We ran CCSD(T)//PBE0-D3(BJ) on the gas-phase reaction MoO2Cl2 → MoO2Cl + Cl and found that its bond dissociation enthalpy at 298 K is 402.4 kJ mol⁻¹.
We ran ωB97M-V//PBE0-D3(BJ) on the gas-phase reaction BiMe2(nPr) → BiMe2 + nPr (remark: not checked against measurements) and found that its bond dissociation enthalpy at 298 K is 199.9 kJ mol⁻¹, its ΔG$_{rxn}$ at 298 K and 1 bar is 146 kJ mol⁻¹, its ΔG$_{rxn}$ at 500 K and 1 bar is 108 kJ mol⁻¹ and its ΔG$_{rxn}$ at 700 K and 1 bar is 70 kJ mol⁻¹.
We ran PBE0-D3(BJ) on the gas-phase reaction ZrF4(PH3) → ZrF4 + PH3 (remark: not checked against measurements) and found that its bond dissociation enthalpy at 298 K is 37.4 kJ mol⁻¹ and its reaction entropy ΔS$_r$ (298 K, 1 bar) is 122 J/(mol K).
We ran r²SCAN-D4//PBE0-D3(BJ) on the gas-phase reaction MgHCl → MgCl + H (remark: not checked against measurements) and found that its bond dissociation enthalpy at 298 K is 277.4 kJ mol⁻¹.
When the gas-phase reaction Ir(EtCp)(CO)2 → Ir(CO)2 + EtCp is calculated with ωB97M(2)//PBE0-D3(BJ) (remark: not checked against measurements; far from the other functionals; spin-orbit coupling is treated only roughly), the bond dissociation enthalpy at 298 K is 429.5 kJ mol⁻¹.
When the gas-phase reaction GeH2I2 → GeHI2 + H is calculated with PBE0-D3(BJ), the bond dissociation enthalpy at 298 K is 303.5 kJ mol⁻¹ and the reaction entropy ΔS$_r$ (298 K, 1 bar) is 124 J/(mol K).
We ran ωB97M-V//PBE0-D3(BJ) on the gas-phase reaction InHBr2 → InHBr + Br (remark: not checked against measurements) and found that its bond dissociation enthalpy at 298 K is 326.6 kJ mol⁻¹, its ΔG$_{rxn}$ at 298 K and 1 bar is 287 kJ mol⁻¹, its ΔG$_{rxn}$ at 500 K and 1 bar is 259 kJ mol⁻¹ and its ΔG$_{rxn}$ at 700 K and 1 bar is 231 kJ mol⁻¹.
When the gas-phase reaction Ga(OAc)3 → Ga(OAc)2 + OAc is calculated with PBE0-D3(BJ) (remark: not checked against measurements), the bond dissociation enthalpy at 298 K is 424.1 kJ mol⁻¹ and the reaction entropy ΔS$_r$ (298 K, 1 bar) is 201 J/(mol K).
We ran ωB97M(2)//PBE0-D3(BJ) on the gas-phase reaction Pb(OMe)2 → Pb(OMe) + OMe (remark: not checked against measurements) and found that its bond dissociation enthalpy at 298 K is 275.3 kJ mol⁻¹.
When the gas-phase reaction Sc(MeCp)3 → Sc(MeCp)2 + MeCp is calculated with r²SCAN-D4//PBE0-D3(BJ) (remark: not checked against measurements), the bond dissociation enthalpy at 298 K is 280.4 kJ mol⁻¹.
We ran ωB97M-V//PBE0-D3(BJ) on the gas-phase reaction HfPhCl3 → HfCl3 + Ph (remark: not checked against measurements) and found that its bond dissociation enthalpy at 298 K is 363.3 kJ mol⁻¹, its ΔG$_{rxn}$ at 298 K and 1 bar is 315 kJ mol⁻¹, its ΔG$_{rxn}$ at 500 K and 1 bar is 280 kJ mol⁻¹ and its ΔG$_{rxn}$ at 700 K and 1 bar is 245 kJ mol⁻¹.
We ran r²SCAN-D4//PBE0-D3(BJ) on the gas-phase reaction Bi(NHMe)3 → Bi(NHMe)2 + NHMe (remark: not checked against measurements) and found that its bond dissociation enthalpy at 298 K is 197.5 kJ mol⁻¹.
We ran ωB97M(2)//PBE0-D3(BJ) on the gas-phase reaction InCl2(NiPr2) → InCl2 + NiPr2 (remark: not checked against measurements) and found that its bond dissociation enthalpy at 298 K is 245.3 kJ mol⁻¹.
We ran PBE0-D3(BJ) on the gas-phase reaction WF2Cl4 → WF2Cl3 + Cl and found that its bond dissociation enthalpy at 298 K is 239.2 kJ mol⁻¹ and its reaction entropy ΔS$_r$ (298 K, 1 bar) is 155 J/(mol K).
When the gas-phase reaction Hf(NH2)(OMe)3 → Hf(NH2)(OMe)2 + OMe is calculated with PBE0-D3(BJ) (remark: not checked against measurements), the bond dissociation enthalpy at 298 K is 462.4 kJ mol⁻¹ and the reaction entropy ΔS$_r$ (298 K, 1 bar) is 163 J/(mol K).
When the gas-phase reaction AlH2(CF3) → AlH2 + CF3 is calculated with r²SCAN-D4//PBE0-D3(BJ) (remark: not checked against measurements), the bond dissociation enthalpy at 298 K is 301.6 kJ mol⁻¹.